{"compound": "θ-alumina", "system": "N-N pair (N_O–N_O), charge +1, spin 1/2, on the O site with 3 Al at a mean 1.79 Å and the O site with 3 Al at a mean 1.79 Å, about C2h symmetry, nucleus: Al with 4 O at 1.75 to 1.80 Å, 4.56 Å from the atom with the most spin, mean of 4 alike", "method": "r2SCAN on HSE06 geometries", "remark": "this charge is never the stable one; the isotropic part lacks core polarization", "²⁷Al isotropic hyperfine coupling constant [MHz]": 1.59, "axial part b of the aluminum-27 hyperfine interaction (A∥ = A_iso + 2b) [MHz]": 0.36}
{"compound": "wurtzite AlN", "space_group": "P63mc", "system": "C on N's site next to O on N's site, charge -1, spin 1/2, about Cs symmetry, nucleus: Al with 4 N at 1.87 to 1.90 Å, 3.13 Å from the atom with the most spin, mean of 2 alike", "method": "DD-PBE0 on HSE06 geometries", "remark": "this charge is never the stable one; the isotropic part lacks core polarization", "²⁷Al isotropic hyperfine coupling constant [MHz]": 29.1, "axial part b of the aluminum-27 hyperfine interaction (A∥ = A_iso + 2b) [MHz]": 1.24}